Calculated properties

r²SCAN+rVV10 shifted to the HSE06 gap gives Cs2CuBr4 (P4/mmm) a refractive index at long wavelengths of 1.73, an electronic permittivity of 3.00, a refractive index at 589 nm of 1.91, a birefringence at long wavelengths of 0.198, a birefringence at 589 nm of 0.429 and an onset of direct absorption at 1 per μm of 2.32 eV.

r²SCAN+U+rVV10 shifted to the HSE06 gap predicts that Cl<sub>6</sub>InMgTi (Cc, monoclinic) has a refractive index at long wavelengths of 1.88, an electronic permittivity of 3.54, a refractive index at 589 nm of 1.97, a birefringence at long wavelengths of 0.040, a birefringence at 589 nm of 0.063 and an onset of direct absorption at 1 per μm of 2.67 eV.

r²SCAN+rVV10 shifted to the HSE06 gap gives C14H16O2 (P-1) a refractive index at long wavelengths of 1.69, an electronic permittivity of 2.85, a refractive index at 589 nm of 1.71, a birefringence at long wavelengths of 0.122, a birefringence at 589 nm of 0.134 and a Abbe number of 48.

r²SCAN shifted to the HSE06 gap predicts that KC<sub>3</sub>O<sub>5</sub>N<sub>4</sub>H (P-1, triclinic) has a refractive index at long wavelengths of 1.76, an electronic permittivity of 3.11, a refractive index at 589 nm of 1.83, a birefringence at long wavelengths of 0.309, a birefringence at 589 nm of 0.424 and a Abbe number of 13.

r²SCAN+rVV10 shifted to the HSE06 gap predicts that KLaMgS<sub>3</sub> (Pnma, orthorhombic) has a refractive index at long wavelengths of 2.16, an electronic permittivity of 4.67, a refractive index at 589 nm of 2.25, a birefringence at long wavelengths of 0.009, a birefringence at 589 nm of 0.005 and a Abbe number of 17.

r²SCAN+rVV10 shifted to the HSE06 gap gives C<sub>10</sub>H<sub>20</sub>Cl<sub>2</sub>N<sub>4</sub>Pd (P2<sub>1</sub>/c, monoclinic) a refractive index at long wavelengths of 1.73, an electronic permittivity of 2.99, a refractive index at 589 nm of 1.76, a birefringence at long wavelengths of 0.176, a birefringence at 589 nm of 0.197 and a Abbe number of 32.

r²SCAN shifted to the HSE06 gap + spin-orbit coupling predicts that Fr<sub>2</sub>H<sub>4</sub>Pt (I4/mmm, tetragonal) has a refractive index at long wavelengths of 1.83, an electronic permittivity of 3.36, a refractive index at 589 nm of 1.90, a birefringence at long wavelengths of 0.005, a birefringence at 589 nm of 0.036 and a Abbe number of 15.

r²SCAN+rVV10 shifted to the HSE06 gap predicts that gold monosulfide (C2/m, monoclinic) has a refractive index at long wavelengths of 3.25, an electronic permittivity of 10.5, a refractive index at 589 nm of 4.38, a birefringence at long wavelengths of 0.960, a birefringence at 589 nm of 2.263 and an onset of direct absorption at 1 per μm of 1.90 eV.